Calculated properties

When Cs$_{2}$TlGaTe$_{4}$ in C2, No. 5 is calculated with r2SCAN meta-GGA, the ρ$_{calc}$ is 4.93 g/cc, the energy above the lowest-energy combination of other phases is 42 meV atom⁻¹ and the cohesive energy per atom is 2.69 eV atom⁻¹.
When LiCu$_{2}$Si in Fm-3m, No. 225 is calculated with DFT (PBEsol), the formation energy is -0.25 eV atom⁻¹.
When BeAl$_{9}$BO$_{16}$ in R3m, No. 160 is calculated with r2SCAN meta-GGA, the V/N is 8.9 Å³/atom.
When VSi$_{2}$O$_{6}$ in C2/c, No. 15 is calculated with r2SCAN+U, the ρ$_{calc}$ is 3.30 g/cc and the energy above the lowest-energy combination of other phases is 64 meV atom⁻¹.